First-principles data

Within r2SCAN+rVV10, the neutral Y self-interstitial in C1 Ge3 Te4 Y8 [R-3m] (pure-element reservoirs, 32-atom supercell) (remark: doubtful) is found to have a formation energy of 2.56 eV.
A Se dopant on a N site in Ge2 N2 O1 [Cmc2_1] (1/16 substitution) was studied in DFT-PBEsol (remark: doubtful), where its substitution energy equals 2.78 eV.
A (010) film of Nb2C (about 8 Å thick, with Ti for the outermost Nb) was studied in rev-vdW-DF2, where its work function equals 3.48 eV.
An As dopant on a S site (5-fold site) in Cs1 P1 S3 [Immm] (1/18 substitution) was studied in DFT (LDA), where its net spin moment of the cell equals 1 μB and its largest spin moment on one atom equals 0.804 μB.